Calculations on Ti(N(CH3)2)2(NH3)Cl adsorbed on N/Ti-terminated TiN(100) with RPBE//rev-vdW-DF2 (remark: the same calculation in rev-vdW-DF2 missed its lab check) yield an E$_f$ [Ti(s)/CH$_4$(g)/NH$_3$(g)/HCl(g)/H$_2$(g) references] of 2.00 eV.
Calculations on LaPdP (P63/mmc) (r2SCAN structure) with HSE yield a ρλ along the a axis at constant λ of 68.0 ×10⁻¹⁶ Ω m², a product of bulk resistivity and electron mean free path for current along c, with constant mean free path of 202 ×10⁻¹⁶ Ω m² and a ρλ (constant λ, from direction-averaged σ) of 87.3 ×10⁻¹⁶ Ω m².
Calculations on the gas-phase ligand exchange Al(CH3CH(CH3)O)(CH3)2 + AlH3 → AlH(CH3)2 + AlH2(CH3CH(CH3)O) with PBE0-D3(BJ)//ωB97X-D3(BJ) (remark: not checked against measurements) yield a Δ$_r$H(298 K) of 2.8 kJ mol⁻¹.
Calculations on an adatom of Cu on free-standing monolayer 1T-HfS2 with r2SCAN+rVV10 (remark: depends on the cell's size; not checked against measurements) yield a binding energy of the free neutral atom to the sheet (positive if bound) of 2.92 eV.
Calculations on an In atom (bonded to 6 O; 2.69 Å from the defect) at interstitial H (charge -1; as a hydroxyl; nearest metals In at 2.5 Å, In at 2.7 Å, Zn at 2.8 Å, Zn at 2.8 Å and In at 2.9 Å) in amorphous 2:1:1 indium-gallium-zinc oxide with r²SCAN (remark: such values missed their lab check, which had only other elements; a learned potential made the glass; the structure isn't a minimum in HSE06; metals trap two of the electrons, and in HSE06 such forms are almost never as stable as charge +1; includes a lasting rearrangement of the glass) yield a C_Q(¹¹⁵In) of 154 MHz and a η$_Q$ of 0.85.
Calculations on the CHCHCH/Rh(211) adsorption system with rev-vdW-DF2 yield a net QTAIM charge on the adsorbate of -0.35 e, a ΔΦ upon adsorption (1 adsorbate per 1.07 nm²) of -0.37 eV and a top harmonic vibrational frequency of the adsorbed species of 2995 1/cm.
With r2SCAN+rVV10, we obtain for wurtzite Al0.75Sc0.25N with Ga on 16.7% of the cation sites ((0001) film at -1% biaxial strain, one quasi-random Al28Sc12Ga8N48 cell) a crystal density of 3.874 g/cm^3, an effective polar phonon wavenumber perpendicular to c of 618 1/cm and a c-axis effective polar phonon wavenumber of 531 1/cm.
Calculations on one HF molecule in SiO$_2$ in non-crystalline form (lowest-energy site in one cell, centered 2.63 Å from the nearest atom of the pristine glass, shortest contact H–O 1.73 Å) with r2SCAN on r2SCAN+rVV10 geometries (remark: not checked against measurements; a learned potential made the glass) yield a solution energy (relative to the free gas, negative if bound) of -0.34 eV.
With ωB97M-V//r2SCAN+rVV10, we obtain for the reaction La* + en(g) → La(en)* (en = ethylenediamine) at a top La atom (originally bonded to 9 F) on LaF$_3$ (0001) (1.33 nm² supercell) (remark: not checked against measurements) a ΔE of ligand uptake of -1.65 eV.
Calculations on the reaction SiMe2(tBu)(NMe2) → SiMe2(tBu)* + NMe2* (SiMe2(tBu)(NMe2) = (tert-butyl)(dimethylamino)dimethylsilane) on a-Al$_2$O$_3$ with a surface OH coverage of 7.2 per nm² (surface cell area 1.11 nm², p = 10 Pa) with transition-state theory on rev-vdW-DF2//r2SCAN+rVV10 (remark: this method missed its lab check on sticking probabilities; a lower path may exist; one patch of a glass that a learned potential made; other bonds change too; the slab has a lower form; with estimated vibrations) yield a log10(k/s⁻¹) from the adsorbed state at 250 °C of -9.9.
With rev-vdW-DF2, we obtain for CHC(CH)N adsorbate on CoSi$_2$(111), Si-terminated an adsorbate C–N bond length of 1.33 angstrom.
With PBE0-D3(BJ) on r2SCAN+rVV10 geometries, we obtain for one Xe atom in amorphous SiOCN with 11 at.% H (Si$_{40}$O$_{40}$N$_{18}$C$_{10}$H$_{14}$ model) (lowest-energy site in one cell, centered 2.95 Å from the nearest atom of the pristine glass, shortest contact Xe–H 2.97 Å) (remark: not checked against measurements; the glass is a bond-switching model) a solution energy (relative to the free gas, negative if bound) of -0.46 eV.
With scalar-relativistic r2SCAN, we obtain for a free pair of neutral indium and cesium atoms (lowest-energy spin-unrestricted solution found) a 2M_S at R = 2.8 Å of 2 and a 2M_S at R = 3 Å of 2.
With transition-state theory on CCSD(T)//PBE0-D3(BJ), we obtain for the gas-phase reaction TiCl3(OtBu) → TiCl3(OH) + Me2C=CH2 (remark: not checked against measurements) a log10[k∞(200 °C)/s⁻¹] of -5.3, a log10[k∞(300 °C)/s⁻¹] of -1.9 and a log10[k∞(400 °C)/s⁻¹] of 0.4.
Calculations on the gas-phase dissociative electron attachment e⁻ + Mg(iPr)Cl → MgCl + iPr⁻ with B2GP-PLYP-D3(BJ)//ωB97X-D3(BJ) (remark: not checked against measurements) yield a thermodynamic energy threshold E$_{thr}$ at 0 K of 2.46 eV.
With GGA-PBEsol, we obtain for the band of the bend of SiH bonded to Si (mixed with the bend of SiH bonded to three Si; one mode per cell) at the reacting site after the step SiH2CH3* → SiH* + CH4(g) (at two bonded surface atoms (Si-SiH2CH3 and Si-H)) on otherwise H-passivated (110) surface of Si (1.3 nm² surface cell) (remark: the product may have lower forms) a harmonic frequency of 584 1/cm.